Q: What does r2SCAN+rVV10 on rev-vdW-DF2 geometries give for an ordered monolayer of the phosphonic acid C8H19O3P (R-PO(OH)2 → RPO3H* + H*, R = octyl, H* on a surface anion) on adsorbate-free rutile-type GeO<sub>2</sub>(110) (3.74 molecules/nm², 2 per cell) (remark: not checked against measurements; sensitive to the slab's thickness; a proton has passed between the heads, so the equation gives their average form)?
A: The monolayer formation energy per molecule from the uncoated substrate and the vapor (negative values favorable) is -3.50 eV.

Q: What does optB88-vdW on rev-vdW-DF2 geometries give for an ordered monolayer of the phosphonic acid C2H7O3P (R-PO(OH)2 → RPO3H* + ½ H2, R = ethyl) on bare Ir(111) surface (3.93 molecules/nm², 1 per cell) (remark: not checked against measurements; a thicker slab probably binds a little more strongly)?
A: The monolayer formation energy per molecule from the uncoated substrate and the vapor (negative values favorable) is -1.59 eV.

Q: What does BEEF-vdW on rev-vdW-DF2 geometries give for an ordered monolayer of the carboxylic acid C9H18O2 (R-COOH → RCOO* + ½ H2, R = octyl) on bare Pd(111) surface (5.09 molecules/nm², 1 per cell) (remark: not checked against measurements; r2SCAN+rVV10's magnetism here may be an artefact)?
A: The monolayer formation energy per molecule from the uncoated substrate and the vapor (negative values favorable) is -0.36 eV and the work function of the surface without the monolayer is 5.48 eV.

Task: estimate the optB88-vdW on rev-vdW-DF2 geometries result for an ordered monolayer of the phosphonic acid C12H27O3P (R-PO(OH)2 → RPO3H* + ½ H2, R = dodecyl) on bare Al(111) surface (3.63 molecules/nm², 1 per cell) (remark: not checked against measurements; a thicker slab binds a little more weakly).
Answer: monolayer formation energy per molecule from the uncoated substrate and the vapor (negative values favorable) -4.02 eV

Q: What does optB88-vdW on rev-vdW-DF2 geometries give for an ordered monolayer of the phosphonic acid C18H39O3P (R-PO(OH)2 → RPO3* + H2, R = octadecyl) on bare Ru(0001) surface (4.54 molecules/nm², 2 per cell) (remark: not checked against measurements)?
A: The monolayer formation energy per molecule from the uncoated substrate and the vapor (negative values favorable) is -4.13 eV.

Task: estimate the optB88-vdW on rev-vdW-DF2 geometries result for an ordered monolayer of the phosphonic acid C11H26NO3P (R-PO(OH)2 → RPO3H* + H*, R = 11-aminoundecyl, H* on a surface anion) on bare AlN(10-10) (3.24 molecules per nm², 1 per cell) (remark: not checked against measurements; protons moved, so the layer isn't quite the equation's product).
Answer: monolayer formation energy per molecule from the uncoated substrate and the vapor (negative values favorable) -7.94 eV

Q: What does optB88-vdW on rev-vdW-DF2 geometries give for an ordered monolayer of the sulfonic acid C18H38O3S (R-SO3H → RSO3* + H*, R = octadecyl, H* on a surface anion) on clean MgO(100) (4.55 molecules/nm², 2 per cell) (remark: not checked against measurements)?
A: The monolayer formation energy per molecule from the uncoated substrate and the vapor (negative values favorable) is -4.25 eV.

Q: What does BEEF-vdW on rev-vdW-DF2 geometries give for an ordered monolayer of the amine C12H27N (R-NH2 → RNH2*, R = dodecyl) on unpassivated (10-10) face of wurtzite ZnO (2.98 molecules/nm², 1 per cell) (remark: not checked against measurements)?
A: The monolayer formation energy per molecule from the uncoated substrate and the vapor (negative values favorable) is -1.92 eV.

Task: estimate the r2SCAN+rVV10 on rev-vdW-DF2 geometries result for an ordered monolayer of the amine C12H27N (R-NH2 → RNH2*, R = dodecyl) on clean NiAl(110) (3.46 molecules/nm², 2 per cell) (remark: not checked against measurements).
Answer: monolayer formation energy per molecule from the uncoated substrate and the vapor (negative values favorable) -1.82 eV and work function of the surface without the monolayer 4.87 eV

Task: estimate the optB88-vdW on rev-vdW-DF2 geometries result for an ordered monolayer of the alkyne C14H26 (R-C≡CH → RCC* + ½ H2, R = dodecyl) on clean RuAl(110) (5.32 molecules/nm², 2 per cell) (remark: not checked against measurements; r2SCAN+rVV10's magnetism here may be an artefact).
Answer: monolayer formation energy per molecule from the uncoated substrate and the vapor (negative values favorable) -3.19 eV

Task: estimate the r2SCAN+rVV10 on rev-vdW-DF2 geometries result for an ordered monolayer of the phosphonic acid C12H27O3P (R-PO(OH)2 → RPO3H* + ½ H2, R = dodecyl) on bare Re(0001) surface (4.36 molecules/nm², 2 per cell) (remark: not checked against measurements).
Answer: monolayer formation energy per molecule from the uncoated substrate and the vapor (negative values favorable) -3.52 eV and work function of the surface without the monolayer 5.17 eV

Task: estimate the optB88-vdW on rev-vdW-DF2 geometries result for an ordered monolayer of the phosphonic acid C11H25O4P (R-PO(OH)2 → RPO3H* + ½ H2, R = 11-hydroxyundecyl) on bare Ag(111) surface (4.63 molecules/nm², 1 per cell) (remark: not checked against measurements).
Answer: monolayer formation energy per molecule from the uncoated substrate and the vapor (negative values favorable) -2.55 eV

Q: What does rev-vdW-DF2 give for an ordered monolayer of the amine C10H6F17N (R-NH2 → RNH2*, R = 1H,1H,2H,2H-perfluorodecyl) on bare Cu(100) (2.63 molecules per nm², 1 per cell) (remark: not checked against measurements)?
A: The monolayer formation energy per molecule from the uncoated substrate and the vapor (negative values favorable) is -1.48 eV, the monolayer formation energy per unit area from the uncoated surface and the gas (negative if favourable) is -3.9 eV/nm² and the work function of the surface without the monolayer is 4.81 eV.

Q: What does BEEF-vdW on rev-vdW-DF2 geometries give for an ordered monolayer of the thiol C4H10S (R-SH → RS* + ½ H2, R = butyl) on clean ZrN(100) (4.77 molecules/nm², 1 per cell) (remark: not checked against measurements)?
A: The monolayer formation energy per molecule from the uncoated substrate and the vapor (negative values favorable) is -1.86 eV and the work function of the surface without the monolayer is 2.72 eV.

Task: estimate the optB88-vdW on rev-vdW-DF2 geometries result for an ordered monolayer of the alcohol C10H5F17O (R-OH → RO* + ½ H2, R = 1H,1H,2H,2H-perfluorodecyl) on bare Ta(110) surface (3.26 molecules/nm², 1 per cell) (remark: not checked against measurements).
Answer: monolayer formation energy per molecule from the uncoated substrate and the vapor (negative values favorable) -3.45 eV

Task: estimate the rev-vdW-DF2 result for an ordered monolayer of the carboxylic acid C13H23F3O2 (R-COOH → RCOO* + H*, R = 12,12,12-trifluorododecyl, H* on a surface anion) on pristine (001) facet of monoclinic-phase HfO<sub>2</sub> (3.79 molecules/nm², 1 per cell) (remark: not checked against measurements; the surface may rebuild to a lower form; includes a rearrangement of the surface).
Answer: monolayer formation energy per molecule from the uncoated substrate and the vapor (negative values favorable) -3.39 eV and monolayer formation energy per unit area from the uncoated surface and the gas (negative if favourable) -12.8 eV/nm²